Computed values

We ran r²SCAN on Sn interstitial migration in diamond-cubic Si (q=+2) and found that its migration barrier (in all three dimensions) is 1.32 eV. We ran r²SCAN on the (100) face of MgHfRhIn (#99) (outermost layer MgHf, subsurface RhIn) and found that its work function is 3.57 eV. We ran DD-RSH-CAM on an O vacancy (V_O) in orthorhombic As2O5 (on the 4a site, fractional coordinates 0.1, 0.32, 0.54) and found that its transition level above valence band (-1/-2) is 4.94 eV and its transition level below conduction band (-1/-2) is 0.97 eV. When a Cd vacancy (V_Cd) in MgCdTe2 (#31) is calculated with r2SCAN+rVV10 with HSE06 band edges, the transition level above valence band (-1/-2) is 1.13 eV and the transition level below conduction band (-1/-2) is 1.23 eV. We ran r2SCAN with HSE06 band edges on N on the S site (N_S) in CuZn2AlS4 (#121) (remark: further charges may be stable) and found that its transition level above valence band (0/-1) is 0.82 eV and its transition level below conduction band (0/-1) is 2.27 eV. We ran r2SCAN with HSE06 band edges on a native Si interstitial (Si_i) in Ga4SiO8 (#12) and found that its transition level above valence band (0/-1) is 4.59 eV and its transition level below conduction band (0/-1) is 0.01 eV. We ran r²SCAN on the (101) face of Y2Ni2Sn (#71) (outermost layer Y, subsurface 2 Ni) and found that its work function is 2.62 eV. When the (110) face of Mg2V3O8 (#12) (outermost layer O, subsurface O and MgV) is calculated with r2SCAN+U, the outer atoms move out from slab middle (O) is 0.17 Å. When the (0001) face of SrAl2H2 (#164) (outermost layer a half-occupied layer of Sr, subsurface H) is calculated with r²SCAN, the outer atoms move out from slab middle (Sr) is -0.51 Å. We ran r²SCAN on a dilute Te solute in Sr2IrO4 (I41/acd) (remark: it replaces Ir) and found that its heat of solution at saturation is 1.81 eV and its change of volume is 6.5 Å³ per solute atom. When the (010) face of Ba2Rh2In3 (#12) (outermost layer Ba2Rh2In3, subsurface Ba2Rh2In3) is calculated with r²SCAN, the tensile surface stress averaged over directions is 0.8 N/m. We ran r²SCAN on the (001) face of Sr3Sc2O6 (#139) (outermost layer O, subsurface Sr, from the bulk band edges) and found that its ionization potential is 4.64 eV. When Sb on the Si site (Sb_Si) in TiFeRuSi (#216) is calculated with r2SCAN with HSE06 band edges, the transition level above valence band (+1/0) is 1.37 eV and the transition level below conduction band (+1/0) is 0.00 eV. We ran r²SCAN on a neutral Ba vacancy (V_Ba) in Ba2HoRuO6 (#225) (Ba-rich conditions) and found that its unrelaxed formation energy is 9.17 eV and its change of net moment without 4f moments is 0.0 μB. When the (01-11) face of Ba2MgH6 (#164) (outermost layer 2 H, subsurface H, from the bulk band edges) is calculated with r²SCAN, the electron affinity is 1.61 eV. We ran r2SCAN+rVV10 with HSE06 band edges on an In vacancy (V_In) in CdInPSe (#160) and found that its unpaired electrons (charge +3) is 0.00, its unpaired electrons (charge +1) is 0.00, its unpaired electrons (charge -1) is 0.00, its unpaired electrons (charge -2) is 1 and its unpaired electrons (charge -3) is 0.00.